Simulation summary

Within GGA-PBEsol, the band of the bend of OH bonded to Ga and In (the 3rd highest in wavenumber of 4 such; 2 modes per cell) at the reacting site before the step O-H* + O-AlCl2* → (O)2AlCl* + HCl (earlier: AlCl3 monomer binds at O-H and loses Cl as HCl) on amorphous InGaZnO4 with 6.9 OH per nm² (1.2 nm² cell) (remark: not checked against measurements; one small patch, and a learned potential made the glass; other bonds also changed, which the equation doesn't show; rough, from few k-points) is found to have an IIR per cell (in-plane, x + y) of 210 km/mol.

Within r2SCAN meta-GGA, Zn-on-Al substitutional defect near the amorphous Al2O3/amorphous InGa3Zn2O8 heterointerface (2.0 Å from interface 2 in a-Al2O3, coordinated by 4 O) (remark: one site in one model; a metastable level in HSE06; involves a charge at which the stack's own anions bond to each other; not converged with the cell's size; the same calculation in HSE06 missed its lab check) is found to have a trap energy ET − EV for the +1/0 transition, with respect to the a-InGa3Zn2O8 valence band of 0.46 eV.